Simulation summary

Ni9GeSb2 [P4/mmm], uniaxial [001] strain of -2%; LDA; density of states within about 0.4 eV of the Fermi level: 0.683 states/eV per atom
MgPd4O8 [R-3m], [11-20]–[1-100] shear strain: +3.6%; PBEsol (remark: doubtful: the cells may differ in a second way, such as a distortion that only some of them made, so their differences needn't come from the stated change); density of states within about 0.4 eV of the Fermi level: 0.482 states/eV per atom
CoAlGe [Pnma]; vdW-DF-C09; density of states within about 0.4 eV of the Fermi level: 0.527 states/eV per atom
InGa2Sb3As6 [P3m1]; AM05; density of states within about 0.4 eV of the Fermi level: 0.316 states/eV per atom
Ge3Sn8C [P3m1], biaxially strained by +1.5% in the (0001) plane; r2SCAN; density of states within about 0.4 eV of the Fermi level: 0.144 states/eV per atom; energy relative to the unstrained cell: 3.908 meV/atom; mean in-plane stress, positive in tension: 1.521 GPa
filled skutterudite LaOs4As12, at p = 3 GPa; SCAN; density of states within about 0.4 eV of the Fermi level: 0.536 states/eV per atom
Ta7Au6 [R-3m]; N12; density of states within about 0.4 eV of the Fermi level: 0.816 states/eV per atom
TiCu3Al8 [C222]; PBEsol; density of states within about 0.4 eV of the Fermi level: 0.415 states/eV per atom
ordered Ba2Ir2GaSi0.5Ge0.5 [I4mm]; HSE06; density of states within about 0.4 eV of the Fermi level: 0.487 states/eV per atom
Y3MnAl3SiGe [P-6], spin-unpolarized; LDA; density of states within about 0.4 eV of the Fermi level: 0.757 states/eV per atom
Ag3InSb2 [Cmcm]; r2SCAN; density of states within about 0.4 eV of the Fermi level: 0.379 states/eV per atom
AgIr2Cu21 [P2/m]; r²SCAN+rVV10; density of states within about 0.4 eV of the Fermi level: 0.433 states/eV per atom
VWMn4 [P-3m1]; HSE06; density of states within about 0.4 eV of the Fermi level: 0.778 states/eV per atom
Li2GaMnSe4 [P2/m], magnetic moments reversed on every other (001) plane; PBEsol; density of states within about 0.4 eV of the Fermi level: 0.312 states/eV per atom; largest spin moment on one atom: 3.384 μB; energy relative to the ferromagnetic start: 30.18 meV per Mn atom
La2AsSe [P4/mmm]; PBEsol; density of states within about 0.4 eV of the Fermi level: 0.409 states/eV per atom; energy relative to the Pmmn order: 0.228 meV/atom
Ag2NiAu9 [C2/m]; optB86b-vdW; density of states within about 0.4 eV of the Fermi level: 0.420 states/eV per atom
Ti2CrCN2 [Fmm2], at p = 12 GPa; PBEsol; density of states within about 0.4 eV of the Fermi level: 0.346 states/eV per atom; largest spin moment on one atom: 1.757 μB
TiCr2Ag9 [P4/mmm]; LDA; density of states within about 0.4 eV of the Fermi level: 0.603 states/eV per atom; spin polarisation near the Fermi level: 20.16 %; largest spin moment on one atom: 3.974 μB
MoRu12 [Im-3]; PBEsol; density of states within about 0.4 eV of the Fermi level: 1.103 states/eV per atom
Nb6Cu7 [R-3m]; HSE06; density of states within about 0.4 eV of the Fermi level: 0.695 states/eV per atom; shear modulus (Hill average): 66.18 GPa; Young's modulus (Hill average): 175.3 GPa; elastic constant C11: 254.6 GPa; elastic constant C12: 136.3 GPa; elastic constant C13: 109.0 GPa
ScTaRu [Pmmm]; LDA; density of states within about 0.4 eV of the Fermi level: 0.788 states/eV per atom
TaWSSe3 [P-3m1]; MN12-SX; density of states within about 0.4 eV of the Fermi level: 0.264 states/eV per atom
PbAs [C2/m], uniaxial [001] strain of -3%; rev-vdW-DF2; density of states within about 0.4 eV of the Fermi level: 0.255 states/eV per atom; energy relative to the unstrained cell: 4.922 meV/atom; uniaxial stress, positive in tension: -1.793 GPa
MnFePt2Ni2 [P2]; TM; density of states within about 0.4 eV of the Fermi level: 1.179 states/eV per atom; largest spin moment on one atom: 3.138 μB